Calculated properties

Ba2ScO3F (I4mm), (100) surface, ending in Ba2ScO3F over Ba2ScO3F, from the bulk band edges / HSE06 / ionization potential: 4.7 eV
(21-2) sylvanite AuAgTe4 surface, Te-terminated, with Te and Ag2Au2Te4 beneath / r²SCAN+rVV10 / surface energy: 0.5 J/m²
monoclinic Cd2Na3AsO6 (#12) / r2SCAN / volume: 12 Å³ per atom
cubic sodium sulphide, Ce on the Na site (CeNa) / r²SCAN with HSE06 band edges (remark: further charges may be stable) / zero phonon line (hole capture at charge +1): 2.50 eV / relaxation energy (hole capture at charge +1): 0.38 eV / mean phonon energy (hole capture at charge +1): 34 meV / lower bound on the Huang Rhys factor (hole capture at charge +1): 11.2 / classical barrier to nonradiative capture (hole capture at charge +1): 2.97 eV / emission peak if radiative (hole capture at charge +1): 2.12 eV
Ta2V0.333Mg0.667O6 (#136), randomly substituted solid solution / r²SCAN+U / mixing energy: 0.1 meV/atom / interaction parameter: 0.005 eV per shared site / net spin moment: 0.00 μB/atom / density: 7.90 g/cm³ / volume above Vegard's law: 0.0 %
Ba3Nb2O2(PO4)4 (P-1), interstitial H, in the growth that favours it most / r²SCAN with HSE06 band edges / formation energy with Fermi level in mid gap: 0.06 eV
(100) tetragonal PdLaSb2 surface (#129), PdLaSb2-terminated, with PdLaSb2 beneath / r²SCAN+rVV10 / outer atoms move out from slab middle (La): -0.13 Å / outer atoms move out from slab middle (Pd): -0.26 Å
YTiSi (P4/nmm), neutral Ti vacancy, Ti-rich / r2SCAN / formation energy: 2.7 eV